* Ba12Zn6Al intermetallic (Im-3): DFT-r2SCAN Zn–Zn nearest-neighbor distance 2.53 Å, d_NN(Ba–Zn) 3.41 Å, d_NN(Ba–Al) 4.08 Å
* ordered SrMg0.8Zn0.2 (P4/mmm): DFT-r2SCAN Sr 4d contribution to N(E_F) in states per eV per Sr atom 0.98, Zn 3d contribution to N(E_F) in states per eV per Zn atom 0.005
* La3IrO7 (lanthanum iridium oxide) (Cmcm): DFT-HSE06 calculated smallest direct gap 1.38 eV
* ordered TiTa0.5Nb0.5 (P4/mmm): DFT-r2SCAN resistivity–mean free path product along the worst axis 7.47 ×10⁻¹⁶ Ω m²
* Ba2LaInSe4 (barium lanthanum indium selenide) (P2/m): r²SCAN+rVV10 In quadrupolar coupling magnitude 15.1 MHz, max. NQR freq. (In) 2.41 MHz
* C8H2O4Cl4 (P2_1/c): DFT-HSE06 calculated band-gap energy 4.14 eV
* Y5Te5S2 (C2/m): r²SCAN+rVV10 average Bader volume of Y 16.2 Å3, average Bader volume of Te 40.4 Å3, average Bader volume of S 31.6 Å3
* KAg2Hg2F7 (potassium silver mercury fluoride) (Imm2): DFT-HSE06 calculated band-gap energy 2.13 eV
* CaGa3B4O12 (R32): DFT-r2SCAN fractional change in magnetic moment per fractional change in volume 0.18, inverse volume compressibility 165 GPa
* SrZn2GaAl intermetallic (Imm2): DFT-r2SCAN Ga quadrupolar coupling magnitude 7.18 MHz, max. NQR freq. (Ga) 3.67 MHz, V_zz(Al) -1.38 ×10²¹ V/m², EFG asymmetry parameter η at the Al site 0.33, Al quadrupolar coupling magnitude 4.90 MHz, max. NQR freq. (Al) 1.44 MHz
* ordered ZnSn0.5Ge0.5As2 (I-4): DFT-r2SCAN mean energy of the filled germanium 4s states measured from the valence band edge -9.58 eV, electron occupation of the 4p subshell per germanium atom 2.4, electron occupation of the 4s subshell per arsenic atom 1.7, mean energy of the filled arsenic 4s states measured from the valence band edge -10.97 eV, electron occupation of the 4p subshell per arsenic atom 4.0, mean energy of the filled arsenic 4p states measured from the valence band edge -2.94 eV
* CaRuRhAs2 (calcium ruthenium rhodium arsenide) (I-4m2): DFT-r2SCAN V_zz(As) -3.18 ×10²¹ V/m², EFG asymmetry parameter η at the As site 0.31, As quadrupolar coupling magnitude 23.9 MHz, max. NQR freq. (As) 12.1 MHz